At the DD-RSH-CAM level, a titanium-for-aluminum substitution (TiAl) in InAl₇N₈ (No. 8) (atomically ordered alloy, substitution at the 4b Wyckoff site, 4 neighbouring N atoms, average site–N distance 1.90 Å) (remark: this method missed its lab check on levels) shows a 300 K emission peak width (FWHM) for capture of a VBM hole by the 0 charge state of 0.67 eV. According to DFT-HSE06, a calcium-for-carbon substitution (CaC) in zincblende carborundum (remark: a less sure level) has a photoluminescence linewidth at 300 K for recombination of a conduction-band electron with the defect in charge state +3 of 0.28 eV. According to DD-RSH-CAM, a chromium-for-molybdenum substitution (CrMo) in 2H-moly disulfide (No. 194) (remark: this method missed its lab check on levels) has a 300 K emission peak width (FWHM) for capture of a VBM hole by the -1 charge state of 0.19 eV. At the DD-RSH-CAM level, a manganese-for-tantalum substitution (MnTa) in B-ditantalum pentoxide (remark: this method missed its lab check on levels) shows a 300 K emission peak width (FWHM) for capture of a VBM hole by the -3 charge state of 0.83 eV.